{"formula": "AgNiCuAl", "sg": "#99", "xc": "PBEsol", "density of electronic states g(E) within roughly 0.2 eV on either side of the Fermi level [states/eV per atom]": 0.388}
{"formula": "ordered Pb2Si0.5Ge2.5", "sg": "#44", "xc": "PBE", "density of electronic states g(E) within roughly 0.2 eV on either side of the Fermi level [states/eV per atom]": 0.167}
{"formula": "FeCo2Pd", "sg": "#25", "xc": "PBEsol", "density of electronic states g(E) within roughly 0.2 eV on either side of the Fermi level [states/eV per atom]": 0.940, "average electron speed at the Fermi level [10⁵ m/s]": 2.597, "spin polarization around the Fermi energy [%]": -69.19, "maximum local spin moment [μB]": 2.652}
{"formula": "CoNiSe2", "sg": "#164", "case": "+1% biaxial strain in the (0001) plane", "xc": "PBEsol", "density of electronic states g(E) within roughly 0.2 eV on either side of the Fermi level [states/eV per atom]": 0.844, "average electron speed at the Fermi level [10⁵ m/s]": 3.308, "elastic strain energy [meV per atom]": 1.795, "direction-averaged in-plane stress σip (positive for tension) [GPa]": 2.228}
{"formula": "TaMo3", "sg": "#223", "xc": "TPSS", "density of electronic states g(E) within roughly 0.2 eV on either side of the Fermi level [states/eV per atom]": 0.869}
{"formula": "manganese telluride", "sg": "#194", "xc": "PW91", "remark": "not the ground state", "density of electronic states g(E) within roughly 0.2 eV on either side of the Fermi level [states/eV per atom]": 0.840, "average electron speed at the Fermi level [10⁵ m/s]": 3.914, "spin polarization around the Fermi energy [%]": -29.49, "maximum local spin moment [μB]": 3.909, "measured": "MnTe (NiAs type, P63/mmc): ordered moment 5 μB (for Mn)"}
{"formula": "Ta2W2C3N", "sg": "Fmm2", "xc": "rSCAN", "density of electronic states g(E) within roughly 0.2 eV on either side of the Fermi level [states/eV per atom]": 0.367}
{"formula": "NbW2C2N", "sg": "#156", "case": "+3% biaxial strain in the (0001) plane", "xc": "WC", "density of electronic states g(E) within roughly 0.2 eV on either side of the Fermi level [states/eV per atom]": 0.250}
{"formula": "Cr3V3C4", "sg": "#164", "case": "at 5 GPa", "xc": "PBEsol", "density of electronic states g(E) within roughly 0.2 eV on either side of the Fermi level [states/eV per atom]": 0.747}
{"formula": "PrMnCo", "sg": "#46", "case": "+2.4% biaxial strain in the (001) plane, other dimensions held", "xc": "PBE", "remark": "doubtful: the run may have ended in a false, metastable or unconverged electronic or spin state", "density of electronic states g(E) within roughly 0.2 eV on either side of the Fermi level [states/eV per atom]": 2.507, "spin polarization around the Fermi energy [%]": 21.13, "maximum local spin moment [μB]": 2.740, "elastic strain energy [meV per atom]": 42.40, "direction-averaged in-plane stress σip (positive for tension) [GPa]": 5.381}
{"formula": "RuCoSi4", "sg": "#166", "case": "at 7.5 GPa", "xc": "LDA", "density of electronic states g(E) within roughly 0.2 eV on either side of the Fermi level [states/eV per atom]": 0.336}
{"formula": "NiCu", "sg": "#65", "case": "at 12 GPa", "xc": "LDA", "remark": "doubtful", "density of electronic states g(E) within roughly 0.2 eV on either side of the Fermi level [states/eV per atom]": 0.819}
{"formula": "CaPb2", "sg": "#194", "case": "-2% biaxial strain in the (0001) plane", "xc": "PBE", "density of electronic states g(E) within roughly 0.2 eV on either side of the Fermi level [states/eV per atom]": 0.461}
{"formula": "Ni3Cu3Sn2", "sg": "#38", "case": "-4.5% biaxial strain in the (001) plane", "xc": "PBEsol", "density of electronic states g(E) within roughly 0.2 eV on either side of the Fermi level [states/eV per atom]": 0.552}
{"formula": "Ge2Al2Te5", "sg": "P-3m1", "xc": "SCAN", "remark": "doubtful", "density of electronic states g(E) within roughly 0.2 eV on either side of the Fermi level [states/eV per atom]": 0.116}
{"formula": "WReS3Se", "sg": "#156", "xc": "PBEsol", "density of electronic states g(E) within roughly 0.2 eV on either side of the Fermi level [states/eV per atom]": 0.597, "maximum local spin moment [μB]": 0.001}